DFT results

Compound & Space group & System & Method & Remark & Result \\
\hline
Mo_5 on the (101) surface of α-cristobalite SiO2 bearing 4.9 Cl atoms per nm² & - & most stable configuration found, no reaction with the surface & PBEsol & the same calculation in r2SCAN+rVV10 missed its lab check; rests on an intact structure that is metastable against reacting with the surface & binding energy per atom against isolated adatoms (positive if bound) 3.58 eV; energy to detach one atom as an isolated adatom 4.00 eV; energy per atom relative to the bulk metal 3.43 eV; binding energy per atom against free atoms (positive if bound) 3.69 eV; energy to split into adsorbed clusters of 3 and 2 atoms 5.39 eV \\
β-Si3N4 & - & K interstitial (K_i) & r²SCAN & this charge state isn't settled & Bader charge of the K atom (defect charge -1) 0.73 e \\
atomic F adsorbed on bare bixbyite In2O3(111) & - & coverage of 0.56 × 10¹⁴ cm⁻² & HSE06-D3//r2SCAN+rVV10 & not checked against measurements & adsorption energy (negative if bound) -2.56 eV; adsorption energy (against half a free F2 molecule) -1.78 eV \\
BaPtSi3 & I4mm & r2SCAN structure & r²SCAN & - & product ρλ of resistivity and mean free path (constant mean free path, along a) 14.7 ×10⁻¹⁶ Ω m²; product ρλ of resistivity and mean free path (constant mean free path, along c) 22.9 ×10⁻¹⁶ Ω m²; product ρλ of resistivity and mean free path (constant mean free path, from the conductivity's mean over directions) 16.7 ×10⁻¹⁶ Ω m² \\
bimolecular surface reaction of MoOCl4 and AlH3 adsorbates to AlH3Cl and MoOCl3 adsorbates on the (110) face of molybdenum & - & - & harmonic transition-state theory on optB88-vdW//rev-vdW-DF2 & the same calculation in rev-vdW-DF2 missed its lab check on barriers; a bond is so stretched that an adsorbate may be little more than its pieces; the barrier may be far too high, as the path may not begin at the reactant's lowest pose; only an estimate, as no saddle converged & log10 of the backward rate constant in s⁻¹ (300 °C, per site at unit coverages) 1.3 \\
cleavage of chlorine from surface-bound SiCl2, with SiCl and Cl both staying adsorbed, on Mo3Si(110) terminated by silicon & - & - & optB88-vdW//rev-vdW-DF2 & the same calculation in rev-vdW-DF2 missed its lab check & activation barrier from the adsorbed reactant 0.44 eV; energy of the transition state relative to the gas-phase reactant -1.89 eV \\
amorphous Al2O3 film surface with an areal OH density of 7.2/nm² & - & reaction O-H* + MoO2Cl2 → O-MoO2Cl* + HCl at a full inhibitor layer of pyrrole (bound by pyrrole + OH* → C4H4N* + H2O; 2.7 per nm²), less one molecule per cell,, 1.11 nm² supercell, gas pressure 10 Pa & transition-state theory on HSE06-D3(BJ)//r2SCAN+rVV10 & not checked against measurements; one patch of a glass that a learned potential made; the slab has a lower form; with estimated vibrations & Arrhenius activation energy of desorption of the gaseous product (400 °C) 0.38 eV; log10 of the rate constant of desorption of the gaseous product in s⁻¹ (400 °C) 12.2 \\
amorphous InGaZnO4 (cooled at 3 K/ps) & - & Ga atom (bonded to 5 O; 2.85 Å from the defect) at an O vacancy holding two H (charge +2; as one H on metal and a hydroxyl; the missing O was bonded to 1 In, 1 Ga and 2 Zn; nearest metals Ga at 1.9 Å, Zn at 2.1 Å, Zn at 2.5 Å, In at 2.6 Å and Ga at 3.5 Å) & HSE06 on r2SCAN geometries & such values missed their lab check; a learned potential made the glass; includes a lasting rearrangement of the glass & quadrupole coupling C_Q of ⁷¹Ga 21.4 MHz \\
amorphous Ga-Zn oxide (Ga:Zn = 1:5) & - & metal with the most spin at an O vacancy holding one H (charge 0; with one electron trapped on metals) & LAK on r2SCAN geometries & not checked against measurements; a learned potential made the glass; the isotropic part lacks core polarization; such forms are almost never the stable ones; some sites may ionize in a larger cell; some sites aren't minima in HSE06 & isotropic ⁶⁹Ga hyperfine coupling (mean over 6 sites where that is Ga) 1633 MHz; isotropic ⁶⁹Ga hyperfine coupling (lowest of 6 sites where that is Ga) 1056 MHz; isotropic ⁶⁹Ga hyperfine coupling (highest of 6 sites where that is Ga) 2250 MHz; scatter (1σ) of the isotropic ⁶⁹Ga hyperfine coupling (over 6 sites where that is Ga) 446 MHz \\
Ir1 Si1 & Pnma & O interstitial (O_i), additional low-energy O_i geometry, neighbours Si ×2 and Ir ×1, nearest pristine-lattice Si site at 1.39 Å & r²SCAN & not checked against measurements & relative energy (above r2SCAN's most stable site, which has O next to 1 Si and 3 Ir; without zero-point energy) 0.02 eV \\
amorphous TiO2 film surface with an areal OH density of 4.1/nm² & - & reaction [C5H7O2]* + HfCl4 → Cl* + [C5H7O2]HfCl3* at a full inhibitor layer of acetylacetone (enol) (bound by Hacac + OH* → C5H7O2* + H2O; 2.0 per nm²), 1.46 nm² supercell, gas pressure 10 Pa & transition-state theory on optB88-vdW//r2SCAN+rVV10 & not checked against measurements; a higher saddle may lie on the way; one patch of a glass that a learned potential made; the product can fall back, so it assumes a further step that takes 1 s; with estimated vibrations & log10 of the net rate per site in s⁻¹, ignoring competing reactions (150 °C) -10.0; log10 of the net rate per site in s⁻¹, ignoring competing reactions (250 °C) -8.1; log10 of the net rate per site in s⁻¹, ignoring competing reactions (350 °C) -6.8 \\
the aqueous cleavage of the B-F bond of [B(OH)F2-F]⁻ by acid hydrolysis with H3O⁺ & - & 3 further explicit waters, etchant at 1 mol/L, dissociative path & PBE0-D3(BJ)/SMD//B3LYP-D4 & this method missed its lab check & Gibbs energy of the reactant complex relative to the separated reactants (25 °C) 7.4 kJ/mol; Gibbs energy of the first transition state relative to the separated reactants (B-F breaks and H transfer, 25 °C) 70.2 kJ/mol; Gibbs energy of the intermediate relative to the separated reactants (with the bond broken and nothing in its place, 25 °C) 67.8 kJ/mol; Gibbs energy of the product complex relative to the separated reactants (25 °C) 27.4 kJ/mol \\
the gas-phase reaction Sn(OH)4 → Sn(OH)3 + OH & - & - & a collision-limit estimate on PBE0-D3(BJ) & not checked against measurements & log10 of an upper bound on the high-pressure rate constant in s⁻¹ (200 °C) -20.6; log10 of an upper bound on the high-pressure rate constant in s⁻¹ (300 °C) -13.9; log10 of an upper bound on the high-pressure rate constant in s⁻¹ (400 °C) -9.2 \\
process e⁻ + SnCl3(O2CH) → SnCl3 + O2CH⁻ (dissociative attachment, gas phase) & - & - & B2GP-PLYP-D3(BJ)//ωB97X-D3(BJ) & not checked against measurements & thermochemical threshold energy at 0 K 0.12 eV \\
the gas-phase ion-pair formation e⁻ + GaMe(nBu) → GaMe⁺ + nBu⁻ + e⁻ & - & - & r2SCAN-D4//ωB97X-D3(BJ) & not checked against measurements & thermochemical threshold energy at 0 K 9.16 eV \\
Be-doped GaN (P63mc, 2.78% of Ga sites substituted, 1.2×10²¹ cm⁻³) & - & non-SOC calculation, ordered array of neutral impurities, host at its undoped r2SCAN lattice constants & LAK on r2SCAN geometries & not checked against measurements & Fermi level below the valence band edge (undoped host with as many holes in rigid bands) 0.159 eV; density of states at the Fermi level (undoped host with as many holes in rigid bands) 1.2e+22 per eV per cm³ \\